amorphous SiO$_{2}$ surface model (OH coverage = 4.1 nm⁻²), band of the C-C stretch of CH3 bonded to C (mixed with the rock of CH3 bonded to C; one mode per cell) at the reacting site before the step O-H* + O-Ru(EtCp)* → (O)2Ru* + EtCpH (earlier: Ru(EtCp)(dmpd) binds at O-H and loses dmpd as Hdmpd; dmpd = 2,4-dimethylpentadienyl), 1.5 nm² cell / GGA-PBEsol (remark: not checked against measurements; one small patch, and a learned potential made the glass) / I$_{IR}$ per cell (E ⊥ surface): 1.8 km/mol